Computed values

compound & space group & case & method & remark & result \\
\hline
NZnZr$_{2}$ & Cmcm, #63 & (021)-oriented surface, ZrZn termination above N & r2SCAN & - & displacement of surface zirconium atoms away from the middle of the slab -0.02 Å; displacement of surface zinc atoms away from the middle of the slab -0.14 Å \\
Sb3AsS6 & Pmc21 & - & r2SCAN+rVV10 & - & theoretical band gap 1.04 eV \\
CsO$_{12}$Se$_{2}$Ta$_{3}$ & P-3m1, #164 & Ba-on-Cs substitution & r2SCAN with HSE06 band edges & - & donor level (+1/0) above E$_{v}$ 4.13 eV; donor level (+1/0) below E$_{c}$ 0.01 eV \\
Cs$_{3}$H$_{5}$Zn & I4/mcm, #140 & Mn-on-Zn substitution & r2SCAN with HSE06 band edges & - & zero-phonon energy for electron capture at a centre of charge +1 3.40 eV; relaxation energy E$_{rel}$ (electron capture, initial charge +1) 1.60 eV; average phonon energy for electron capture in charge state +1 71 meV; classical NMP barrier (e⁻ capture, initial charge state +1) 0.51 eV; emission peak energy for radiative electron capture in charge state +1 1.80 eV; free-to-bound emission linewidth at 300 K (electron capture in charge state +1) 0.85 eV \\
monoclinic hafnium oxide & - & Va$_\text{O}$-mediated F$_\text{O}$ diffusion, +3 charge state & RPA+ on r2SCAN's orbitals & The guest and the vacancy have formal charges of one sign, so they may repel, and be kept together only by the definition; this method missed its lab check & (1 0 0) in-plane migration barrier 1.43 eV \\
Hf$_{3}$O$_{8}$Sn & P2, #3 & O interstitial & r2SCAN with HSE06 band edges & - & double donor level (+2/+1) above E$_{v}$ 0.47 eV; double donor level (+2/+1) below E$_{c}$ 5.04 eV; donor level (+1/0) above E$_{v}$ 1.02 eV; donor level (+1/0) below E$_{c}$ 4.49 eV; transition level (0/-2) above E$_{v}$ 2.60 eV; transition level (0/-2) below E$_{c}$ 2.90 eV \\
antifluorite beryllium carbide & - & N-on-C substitution & HSE06 & - & donor level (+1/0) above E$_{v}$ 1.89 eV; donor level (+1/0) below E$_{c}$ 0.02 eV \\
BeTe$_{4}$Zn$_{3}$ & I-42m, #121 & Zn-on-Te antisite & r2SCAN+rVV10 with HSE06 band edges & - & double acceptor level (-1/-2) above E$_{v}$ 1.77 eV; double acceptor level (-1/-2) below E$_{c}$ 1.02 eV \\
Br$_{2}$Cl$_{6}$Os & P2$_{1}$/c, #14 & - & r2SCAN+rVV10 & - & atomic volume 27.6 A^3/atom \\
HfSiO4 & I41/amd & N on O's site next to P on Si's site & r2SCAN & N_O–P_Si(+5) may not be converged & transition level (+5/+2) above E$_{v}$ -0.03 eV \\
monoclinic zirconia & - & Ca-on-Zr substitution complexed with a F-on-O substitution & r2SCAN & - & E$_{rel}$ (lowest found at r = 4.91 Å, q = -1, zero at the nearest pair) 0.56 eV; E$_{rel}$ (lowest found at r = 5.02 Å, q = -1, zero at the nearest pair) 0.56 eV \\
Ca5(BO3)3F & Cm & Be on B's site, site 4b at 0.42 0.3 0.05, in the growth that favours it most & r2SCAN with HSE06 band edges & - & defect formation energy of the 0 charge state for E$_{F}$ at the valence band edge 1.76 eV; defect formation energy of the -1 charge state for E$_{F}$ at the valence band edge 3.06 eV \\